HSE12s predicts that the point defect Cᵢ⁰ in La3 N2 S1 [P3̄m1] (24-atom cell) has a density of states within about 0.4 eV of the Fermi level of 0.182 states/eV per atom. PBEsol gives the point defect v(Cu)⁰ (site 3 of 3) in Al2 Cu3 Ti5 [P3m1] (40-atom cell) a density of states within about 0.4 eV of the Fermi level of 0.881 states/eV per atom. r2SCAN gives Hf5 Ru1 S1 Zr1 [P1] a density of states within about 0.4 eV of the Fermi level of 0.592 states/eV per atom and an energy of mixing from Zr6RuS and Hf6RuS in the P-1 structure of 9.407 meV/atom. r2SCAN gives the point defect Cu(Ni) in La6 Ni1 Sn2 [Fm3̄m] (1 in 4) a density of states within about 0.4 eV of the Fermi level of 1.010 states/eV per atom. PBEsol predicts that the point defect Nb(Cu) in Ca1 Cu1 O2 [P4/mmm] (1 in 8) has a density of states within about 0.4 eV of the Fermi level of 0.195 states/eV per atom. r2SCAN gives the point defect Ga(Au)⁰ in Au2 Ga1 Ti1 [P4/mmm] (32-atom cell) a density of states within about 0.4 eV of the Fermi level of 0.500 states/eV per atom, a spin polarisation near the Fermi level of 13.23 %, a net spin moment of the cell of 7.579 μB and a largest spin moment on one atom of 0.756 μB. r2SCAN gives the point defect Fe(Mn) in Mn2 O8 V3 [C2/m] (1 in 4) a density of states within about 0.4 eV of the Fermi level of 0.376 states/eV per atom, a spin polarisation near the Fermi level of 65.43 %, a net spin moment of the cell of 25.64 μB and a largest spin moment on one atom of 4.219 μB. HSE06 gives the point defect Ge(Al) (next to 8 Al and 4 W) in Al5 Ru1 W2 [P4/mmm] (1 in 20) a density of states within about 0.4 eV of the Fermi level of 0.411 states/eV per atom. PBEsol gives the point defect Pd(Cu) (14-fold site) in Cu17 In2 [R3̄m] (1 in 34) a density of states within about 0.4 eV of the Fermi level of 0.348 states/eV per atom. HSE06 gives the point defect Ba(Nb) in Nb1 S1 [P3m1] (1 in 18) a density of states within about 0.4 eV of the Fermi level of 0.511 states/eV per atom. SG4 gives Ge1 Pt1 Sb1 [P2₁/c] a density of states within about 0.4 eV of the Fermi level of 0.174 states/eV per atom. PBEsol predicts that the point defect v(Ga)⁰ (site 3 of 5) in Ba2 Cu1 Ga7 [P4mm] (30-atom cell) has a density of states within about 0.4 eV of the Fermi level of 0.411 states/eV per atom. r2SCAN gives ordered LaCuAl₁.₅Ga₁.₅ [C2] a density of states within about 0.4 eV of the Fermi level of 0.277 states/eV per atom, a shear modulus (Hill average) of 58.25 GPa, a Young's modulus (Hill average) of 143.2 GPa, an energy of mixing from LaCuGa3 and LaCuAl3 in the I4mm structure of -35.27 meV/atom, a Poisson's ratio (Hill average) of 0.229 and a longitudinal speed of sound in a polycrystal of 5.251 km/s. TASK predicts that S2 Sb1 Te3 Y6 [C2/m] has a density of states within about 0.4 eV of the Fermi level of 0.362 states/eV per atom. r²SCAN-L predicts that the point defect Hf(Ti) in Ge1 Ti1 Zr1 [I4/mmm] (1 in 10) has a density of states within about 0.4 eV of the Fermi level of 0.965 states/eV per atom. HSE06 predicts that the point defect Si(Ge) (site 1 of 2) in Ge1 Ti2 [P31m] (1 in 9) has a density of states within about 0.4 eV of the Fermi level of 0.457 states/eV per atom. PBEsol predicts that the point defect Hf(Mo) (15-fold site) in Mo5 Si3 [C2/c] (1 in 20) has a density of states within about 0.4 eV of the Fermi level of 0.603 states/eV per atom. SCAN+rVV10 predicts that Ag13 Bi6 Mn2 O18 [R3m] (far pair) has a density of states within about 0.4 eV of the Fermi level of 0.051 states/eV per atom, a spin polarisation near the Fermi level of 18.96 %, a net spin moment of the cell of 7 μB and a largest spin moment on one atom of 4.238 μB. r²SCAN+D3(BJ)-ATM predicts that the point defect v(S)⁰ (site 6 of 6) in Hf1 S3 Sn1 Te1 [Cm] (24-atom cell) has a density of states within about 0.4 eV of the Fermi level of 0.292 states/eV per atom. rev-vdW-DF2 gives a neutral In-on-Sr antisite (12-fold site) in Sr9In3O2 [P-3m1] (28-atom cell) a density of states within about 0.4 eV of the Fermi level of 0.758 states/eV per atom. BEEF-vdW predicts that Co2 Fe4 Mn1 Ni1 [I4/mmm] has a density of states within about 0.4 eV of the Fermi level of 0.954 states/eV per atom, a spin polarisation near the Fermi level of -34.08 % and a largest spin moment on one atom of 2.691 μB. r²SCAN+SOC gives the point defect v(Pd)⁰ (site 3 of 4) in Bi1 Pd8 Pt2 [P1̄] (33-atom cell) a density of states within about 0.4 eV of the Fermi level of 1.092 states/eV per atom. r2SCAN gives the point defect In(Sc)⁰ in Co2 In1 Sc1 [P4/mmm] (32-atom cell) a density of states within about 0.4 eV of the Fermi level of 0.476 states/eV per atom. HSE12s gives the point defect Ga(Al) (next to 8 Al, 4 Co, 1 Cu and 1 Ru) in Al3 Co3 Cu1 Ru1 [P4mm] (1 in 12) a density of states within about 0.4 eV of the Fermi level of 0.274 states/eV per atom, a spin polarisation near the Fermi level of -18.27 %, a net spin moment of the cell of 21.47 μB and a largest spin moment on one atom of 2.383 μB. HSE06 gives Ir2 Pt19 Rh15 [P1̄] (far pair) a density of states within about 0.4 eV of the Fermi level of 1.111 states/eV per atom. PBEsol gives the point defect Pb(Pt) in Pt2 Te3 [R3̄c] (1 in 12) a density of states within about 0.4 eV of the Fermi level of 0.514 states/eV per atom. r²SCAN+SOC gives Mo2 Pt1 Ti1 [P4₂/mmc] a density of states within about 0.4 eV of the Fermi level of 1.070 states/eV per atom. mBEEF gives Al6 Fe5 [Immm] a density of states within about 0.4 eV of the Fermi level of 0.578 states/eV per atom, a spin polarisation near the Fermi level of -29.24 % and a largest spin moment on one atom of 2.068 μB. HSE06 predicts that the point defect v(Rh)⁰ (5-fold site) in La1 P2 Rh2 [P4/nmm] (40-atom cell) has a density of states within about 0.4 eV of the Fermi level of 0.388 states/eV per atom. r²SCAN+rVV10 predicts that S1 Se5 Sn2 Ta1 [Cm] has a density of states within about 0.4 eV of the Fermi level of 0.214 states/eV per atom. optB88-vdW gives C3 Hf6 N4 Zr1 [C2/m] a density of states within about 0.4 eV of the Fermi level of 0.205 states/eV per atom. r2SCAN predicts that the point defect Ta(Nb) in Au2 Nb1 [P6/mmm] (1 in 9) has a density of states within about 0.4 eV of the Fermi level of 0.342 states/eV per atom.